Calculated properties

We ran r2SCAN with HSE06 band edges on a Ho contact on AlGaAs2(001) (remark: this method failed a lab check: a barrier's change between two contacts on one III–V crystal; this method failed a lab check: a barrier's change between two nitrides or other such compounds on Si or Ge; 4f levels left out) and found that its n-type Schottky barrier is 0.32 eV and its p-type Schottky barrier is 1.42 eV.

When Ti3Si on amorphous ZrO2 is calculated with DFT-r2SCAN (remark: a learned potential made the glass), the Φ_m,vac (separated metal slab) is 3.508 eV and the unrelaxed work of adhesion is 4.090 J m-2.

When Fm-3m ThGe(100) on I-42d AgInSe2(110) is calculated with r2SCAN+rVV10 with HSE06 band edges (remark: this method failed a lab check: a barrier's change between two metals on one substrate), the n-type Schottky barrier is -0.14 eV and the p-type Schottky barrier is 1.03 eV.

We ran DFT-HSE06 on Ti5Si3(0001)/Si(111) contact with Ge dopant atoms on interfacial Si sites (1.95×10¹⁴ per cm²) (remark: another sort of site lies lower; an idealized interface; the same calculation in r2SCAN failed its lab check) and found that its electron SBH is 0.65 eV and its SBH for holes is 0.51 eV.

When P-3m1 HfS2(0001) with a P4/mmm MnPt(110) overlayer is calculated with r2SCAN+rVV10 with HSE06 band edges (remark: this method failed a lab check: a barrier's change between two metals on one substrate), the n-type Schottky barrier is 0.23 eV and the p-type Schottky barrier is 1.61 eV.

When a film of Fe(110) on V-ended V3Si(001) is calculated with r2SCAN+rVV10, the metal–substrate distance is 1.17 Å.

When the P41212 SiO2(001)/R-3m GaGeTe(0001) interface is calculated with r2SCAN+rVV10 with HSE06 band edges, the VBO (SiO2 relative to GaGeTe) is -4.30 eV and the CBO (SiO2 relative to GaGeTe) is 2.45 eV.

When a crystalline NbWC2 electrode on a-HfO2 is calculated with DFT-r2SCAN (remark: a learned potential made the glass), the Φ_m,vac (separated metal slab) is 3.883 eV and the unrelaxed work of adhesion is 1.734 J m-2.